DFT results

Ar (Fm-3m), at 4.5 gigapascals
functional: r2SCAN+D3(BJ)
electron effective mass: 0.47 m_e
experiment: Ar (solid, Fm-3m) at ambient pressure: electron mass = 0.5 m_e (from Wannier series of Xe impurity, impurity exciton spectra)

ZrNb2ReS8 (zirconium niobium rhenium sulfide) (P3m1), shear strain of +4.5% between the [1-100] and [11-20] directions
functional: vdW-DF2
density of states within about 0.4 eV of the Fermi level: 0.582 states/eV per atom